Computed values

## HfGe2SiO8 (C2/m)
GGA-PBEsol results
hole conductivity effective mass (directional harmonic mean): 1.544 m_0

## NbW2Mo (P2/m, no. 10), +2% biaxial strain in (001), no Poisson relaxation
r²SCAN results
average DOS within approximately ±0.2 eV of the Fermi level: 0.392 states/eV per atom
average Fermi velocity: 7.554 10⁵ m/s
E_strain: 22.90 meV atom⁻¹
mean in-plane stress (negative in compression): 11.10 GPa